* Mg<sub>2</sub>Cd<sub>3</sub>S<sub>3</sub>Se<sub>2</sub>(100) surface (space group Imm2), thickness t = 6.2 Å: AM05 valence band maximum below the vacuum level 5.41 eV
* NbPd(110) surface (space group P4/mmm), thickness t = 11.8 Å: LDA (remark: doubtful: it includes the strain energy of another functional's geometry) specific surface energy 2.82 J m⁻²
* MgYNi<sub>2</sub>Ga<sub>2</sub> (space group P-3m1): PBEsol enthalpy of formation -0.51 eV atom⁻¹
* Rb<sub>2</sub>TlInI<sub>4</sub> (space group P2/m), Se-for-I substitution (next to 2 In, 3 Rb and 1 Tl), sublattice concentration 1/16: HSE06 ΔE<sub>sub</sub> 1.66 eV
* RhCu<sub>2</sub> (space group P-3m1): vdW-DF DOS near E<sub>F</sub> (about ±0.4 eV) 0.750 states/eV per atom
* B2 NiAl (space group Pm-3m), Mg substituting for Al, 1 in 16: PBEsol DOS near E<sub>F</sub> (about ±0.4 eV) 0.454 states/eV per atom
* ZrTiNi<sub>2</sub>Ge<sub>2</sub>(11-20) surface (space group R3m), thickness t = 4.0 Å: MACE-MPA-0 (machine-learned potential) specific surface energy 1.76 J m⁻²
* CaYSe<sub>2</sub> (space group P4/mmm), Na-for-Ca substitution, sublattice concentration 1/8: HSE06 ΔE<sub>sub</sub> 0.56 eV
* C15 TaV<sub>2</sub> (space group Fd-3m), Co-for-vanadium substitution, sublattice concentration 1/16: PBEsol ΔE<sub>sub</sub> -1.42 eV
* WRh<sub>3</sub>(001) surface (space group Pmmn), thickness t = 4.7 Å: PBEsol specific surface energy 2.74 J m⁻²
* TiCoNi<sub>4</sub>Al<sub>4</sub>(010) surface (space group Cm), thickness t = 8.1 Å: PBEsol specific surface energy 1.91 J m⁻²
* Pd14ZnAs (space group Amm2): r2SCAN DOS near E<sub>F</sub> (about ±0.4 eV) 1.033 states/eV per atom
* Ag<sub>4</sub>BiSb (space group F-43m), neutral vacant Ag site, 24-atom supercell, referenced to the pure elements: optB88-vdW (remark: doubtful: it includes the strain energy of another functional's geometry) energy of formation 0.47 eV
* NaBaSr<sub>3</sub>Ta<sub>3</sub>O<sub>12</sub> (space group R-3m): r2SCAN enthalpy of formation -3.15 eV atom⁻¹
* MnGaSi(001) surface (space group I4/mmm), thickness t = 9.2 Å: PBEsol+DMFT theoretical bandgap 0.00 eV
* Ag<sub>2</sub>Ga<sub>2</sub>STe<sub>3</sub> (space group C2), Sb-for-Te substitution (site 1 of 2), sublattice concentration 1/12: r2SCAN total spin magnetic moment of the cell 1 μB, max. atomic spin moment m<sub>s</sub> 0.256 μB
* CdHfBi (space group Fmmm): r2SCAN (remark: doubtful: the k-mesh, or the interpolation on it, may be too coarse) a-axis length 6.334 Å, cell length b 6.369 Å
* Ta<sub>8</sub>Nb (space group I4/mmm), neutral Nb-on-Ta antisite defect (next to 8 Ta), 27-atom host supercell: r2SCAN mean outward relaxation of the nearest neighbours around the defect -0.011 Å, largest displacement magnitude among host-lattice atoms 0.027 Å
* Sc<sub>3</sub>GaO (space group P6<sub>3</sub>/mmc), neutral vacant Ga site, 30-atom supercell, referenced to the pure elements: HSE06 (remark: doubtful: it includes the strain energy of another functional's geometry) energy of formation 4.30 eV
* CuCdAlTe<sub>3</sub> (space group Cm), Pb-for-Cu substitution, sublattice concentration 1/6: r2SCAN+rVV10 (remark: doubtful: it includes the strain energy of another functional's geometry) ΔE<sub>sub</sub> 1.55 eV
* Ga2SeS (space group Pm), sheet, 1 layer: HSE12s (remark: doubtful) hole conductivity effective mass (directional harmonic mean) 3.062 m0
* Ca<sub>2</sub>Ag<sub>4</sub>ZnAl<sub>3</sub> (space group P-4m2), neutral O in an interstitial position, 30-atom host supercell: LDA DOS near E<sub>F</sub> (about ±0.4 eV) 0.442 states/eV per atom
* YCu<sub>2</sub>BiO<sub>2</sub>Se<sub>2</sub> (space group P4mm), S-for-Se substitution (site 1 of 2), sublattice concentration 1/8: HSE06 theoretical widest band gap in the vicinity of the Fermi level 1.429 eV, theoretical E<sub>LUMO</sub> − E<sub>HOMO</sub> 1.429 eV
* H<sub>8</sub>CdC<sub>4</sub>N<sub>6</sub>S<sub>4</sub> (space group P-1), neutral S self-interstitial, 46-atom supercell, referenced to the pure elements: rev-vdW-DF2 energy of formation 1.21 eV